Computed values

bare Ir(111) substrate, ordered monolayer of the sulfonic acid C12H26O3S (R-SO3H → RSO3* + ½ H2, R = dodecyl), 4.49 × 10¹⁴ molecules/cm², 2 per cell / optB88-vdW on rev-vdW-DF2 geometries (remark: this kind of calculation missed its lab check; such changes were mostly too negative; noisy by about 0.05 eV) / change in work function on coating: -1.93 eV
hexagonal La2O3, complex formed by a germanium dopant on a lanthanum site and a zirconium dopant on a lanthanum site (Ge_La–Zr_La), defect charge of -2 / r2SCAN / Bader charge of La (one atom 5.0 Å from the defect's centre): 2.04 e
pristine (001) facet of m-HfO2, F atom (bonded to N; one of 2 alike) of intact adsorbed NF3, at a coverage of 0.95/nm² / r2SCAN on r2SCAN+rVV10 geometries (remark: the surface is metastable, as it has a lower form; at best metastable, as a reacted form is lower; less sure, as electrons probably drifted into a level that the hole pulls down) / Bader charge of F (with the core hole, counting its charge): 0.22 e / adsorbate's gain of Bader electrons with the core hole (which overstates the charge transfer): 0.34
diamond cubic Si [Fd-3m], Sn on Si's site next to interstitial Cr, charge +1, spin 5/2, about C2v symmetry / DD-PBE0 on HSE06 geometries / net spin on all the Cr atoms: 3.72 electrons / net spin on all the Si atoms: 1.23 electrons / net spin on all the Sn atoms: 0.06 electrons
amorphous In-Ga-Zn oxide (In:Ga:Zn = 2:3:1), O atom (bonded to 2 Ga and 1 Zn; to 2 In and 1 Ga without the defect; 1.74 Å from the defect) at an O vacancy holding one H (charge +1; as H on metal; the missing O was bonded to 2 Ga and 1 Zn; nearest metals Ga at 1.7 Å, Ga at 1.7 Å, Zn at 2.6 Å, Ga at 3.5 Å and Zn at 3.5 Å) / LAK on r2SCAN geometries (remark: such values missed their lab check; a learned potential made the glass; includes a lasting rearrangement of the glass) / quadrupole coupling C_Q of ¹⁷O: 4.32 MHz
amorphous oxide of In and Ga in the atomic ratio 1:5, O atom (bonded to 3 Ga; 2.71 Å from the defect) at interstitial H (charge +1; as a hydroxyl; nearest metals Ga at 2.5 Å, Ga at 2.6 Å, In at 2.8 Å, Ga at 2.8 Å and In at 2.9 Å) / LAK on r2SCAN geometries (remark: such values missed their lab check; a learned potential made the glass) / quadrupole coupling C_Q of ¹⁷O: 5.30 MHz
F-atom adlayer on CoAl(110) (Al/Co-terminated), 4.4 fluorine atoms per square nanometer / BEEF-vdW on rescaled rev-vdW-DF2 geometries (remark: the same calculation in rev-vdW-DF2 missed its lab check on pure metals) / mean adsorption energy per F atom (F taken from gaseous HF minus ½ H2, negative if exothermic): -1.06 eV
ferroelectric LiTaO3 [R3c], Co on Ta's site, in the growth that favours it most, with chemical potentials relative to the elements of -1.77 eV for Co and -8.36 eV for Ta / r2SCAN with HSE06 band edges (remark: not checked against measurements) / formation energy with Fermi level at valence band top (charge +4): -1.33 eV / formation energy with Fermi level at valence band top (charge +3): -0.33 eV / formation energy with Fermi level at valence band top (charge +2): 1.03 eV / formation energy with Fermi level at valence band top (charge +1): 2.04 eV / formation energy with Fermi level at valence band top (charge 0): 3.45 eV / formation energy with Fermi level at valence band top (charge -1): 5.06 eV
gas-phase dissociation Mg(EtCp)(OH) → Mg(EtCp) + OH / CCSD(T)//ωB97X-D3(BJ) (remark: not checked against measurements) / bond dissociation energy at 0 K: 4.72 eV
amorphous Ga-Zn oxide (Ga:Zn = 5:1), Zn atom (bonded to 5 O; 3.19 Å from the defect) at an O vacancy with one H 2.9 Å away (charge -1; as H on metal; the missing O was bonded to 3 Ga; the metals nearest to the vacant site are Ga at 1.6 Å, Ga at 1.6 Å, Ga at 2.1 Å, Ga at 3.4 Å and Ga at 3.4 Å) / HSE06 on r2SCAN geometries (remark: such values missed their lab check; a learned potential made the glass; metals trap two of the electrons) / quadrupole coupling C_Q of ⁶⁷Zn: 17.5 MHz
rutile TiO2 [P42/mnm], Ni on Ti's site, charge +1, spin 1/2, about C1 symmetry, nucleus: O with 3 Ti at 1.89 to 2.05 Å, 2.78 Å from the atom with the most spin, mean of 2 alike / HSE06 (remark: this charge is never the stable one; the ground state is unsure) / net p spin on the atom (in its PAW sphere): 0.019 electrons
amorphous oxide of In and Ga in the atomic ratio 1:1, O atom (bonded to 2 In and 2 Ga; 2.82 Å from the defect) at interstitial H (charge -1; as a hydroxyl; nearest metals Ga at 2.6 Å, In at 2.6 Å, In at 2.6 Å, Ga at 3.1 Å and In at 3.2 Å) / LAK on r2SCAN geometries (remark: such values missed their lab check; a learned potential made the glass; it may ionize in a larger cell; metals trap two of the electrons, and in HSE06 such forms are almost never as stable as charge +1; includes a lasting rearrangement of the glass) / quadrupole coupling C_Q of ¹⁷O: 1.98 MHz
hydroxylated α-cristobalite SiO2(101) (single silanols, 4.9 OH/nm²), reaction O-AlH2(NMe3)* + NH3 → O-AlH(NH2)(NMe3)* + H2 (co-reactant's ligand exchange; following O-H* + AlH3(NMe3) → O-AlH2(NMe3)* + H2; the grafted Al is bonded to one O of the surface), 1.63 nm² supercell / RPBE//r2SCAN+rVV10 (remark: r2SCAN+rVV10 missed its lab check on barriers; a barrierless path may exist) / activation barrier (from the adsorbed state): 0.60 eV / transition-state energy (relative to the separated reactants): 0.38 eV / reverse barrier (from the adsorbed products): 0.96 eV
Si(001)/SiO2 interface, Si dangling bond (backed by three Si, a centre of the Pb family) near the interface, 0.9 Å into the Si from interface 1, total charge 0, reaction: Si• + H2 → Si-H + H / LC-ωPBE (remark: one path at one site in one model; the released atom ends up bonded, not free; the same calculation in HSE06 missed its lab check) / forward barrier: 0.82 eV
wurtzite AlN [P63mc], interstitial N next to interstitial N, charge 0, C1 symmetry, local vibrational mode: the highest of 3, mainly a stretch of N-N / HSE06 at r2SCAN's lattice / harmonic wavenumber: 1605 cm-1
Si etch reaction in which OH⁻(aq) accompanied by N(CH3)4⁺(aq) cleaves the Si-Si bond of the model cluster SiH(SiH3)(OH)-SiH3, 3 additional explicit water molecules, 1 M preassociated etchant, associative pathway / ωB97M-V/SMD//B3LYP-D4 (remark: this method missed its lab check) / Gibbs energy of the product complex relative to the separated reactants (25 °C): -109.6 kJ/mol
O vacancy in amorphous In-Ga-Sn-Zn oxide (In:Ga:Sn:Zn = 2:1:1:2), averaged across sites / HSE06 (remark: a learned potential made the glass; probably too shallow; leaves out levels buried in the valence band, so may be too shallow; some of its traps are shallow in r2SCAN, and may ionise in a larger cell) / filled Kohn-Sham defect level relative to the conduction band minimum (charge 0): -1.13 eV
P-site-doped BP (F-43m) with 6.7×10²⁰ C atoms per cm³ (1.56% of that sublattice), periodic dopants in charge state q = 0, undoped lattice parameters from r2SCAN, w/o SOC / LAK on r2SCAN geometries (remark: the same calculation in HSE06 missed its lab check) / calculated change in the band gap (undoped host with as many holes in jellium): 0.010 eV / optical effective mass (undoped host with as many holes in jellium): 0.399 m_e / unscreened plasma energy (undoped host with as many holes in jellium): 1.52 eV
amorphous oxide of In and Zn in the atomic ratio 1:3, O atom (bonded to 1 In and 3 Zn; 3.56 Å from the defect) at an O vacancy (charge +2; the missing O was bonded to 4 Zn; nearest metals Zn at 2.2 Å, Zn at 2.4 Å, Zn at 2.5 Å, Zn at 2.8 Å and Zn at 3.5 Å) / HSE06 on r2SCAN geometries (remark: such values missed their lab check; a learned potential made the glass) / quadrupole coupling C_Q of ¹⁷O: 1.47 MHz
gas-phase dissociative ionization e⁻ + BMe3(thf) → BMe3⁺ + THF + 2 e⁻, thf: tetrahydrofuran / ωB97M-V//ωB97X-D3(BJ) (remark: not checked against measurements) / thermochemical threshold energy at 0 K: 10.09 eV
N on O's site near the interface of amorphous Al2O3 on amorphous InGaZn4O7, 2.3 Å into the amorphous Al2O3 from interface 1, at a site bonded to 4 Al / HSE06 (remark: one site in one model; shallow levels aren't counted; includes a wider rearrangement of the stack; a more oxidized form may be more stable) / stable charge with the Fermi level at the VBM of amorphous InGaZn4O7: 5 e / stable charge with the Fermi level at the CBM of amorphous InGaZn4O7: -1 e
the aqueous cleavage of the Ga-N bond of GaF2(H2O)-NHGa(OH)2(H2O) (a cluster model of GaN) by HF2⁻, 3 further explicit waters, etchant at 1 mol/L, a path on which the metal first binds the new group / ωB97M-V/SMD//B3LYP-D4 (remark: this method missed its lab check; includes the metal's uptake of water; the metal may hold too few waters; forms with a further bridge, which can be much lower, were left out) / electronic energy of the reactant complex relative to the separated reactants: -81.0 kJ/mol / electronic energy of the first transition state relative to the separated reactants (Ga-F forms): -66.1 kJ/mol / electronic energy of the first intermediate relative to the separated reactants (with the bond whole and a new group other than water on the metal): -119.0 kJ/mol / electronic energy of the second transition state relative to the separated reactants (Ga-F forms): -80.7 kJ/mol / electronic energy of the second intermediate relative to the separated reactants (with the bond whole and a new group other than water on the metal): -125.5 kJ/mol / electronic energy of the product complex relative to the separated reactants: -127.2 kJ/mol
adsorbate-free Ru(0001), gain peak (mostly the C-C stretch of CH bonded to two C and Ru) in the infrared difference spectrum (after less before, reacting groups only, field normal to the surface, 20 cm-1 line width) of the step RuCp2 → Ru(C5H5)* + C5H5*, cell area 1.0 nm² / r2SCAN+rVV10 (remark: such values missed their lab check in r2SCAN+rVV10; the product may have lower forms) / harmonic wavenumber: 1127 cm-1
one Cl atom replacing one O atom in amorphous In-Ga-Zn oxide (In:Ga:Zn atomic ratio 2:1:1), O site originally coordinated by two Ga at 1.83 and 1.84 Å and one Zn at 2.03 Å / HSE06 (remark: a learned potential made the glass; not checked against measurements; one site in one model) / Fermi level, counted upwards from the conduction band minimum, at which the ion takes two electrons and parts into a neutral O vacancy and a distant ion (charge +1): 0.15 eV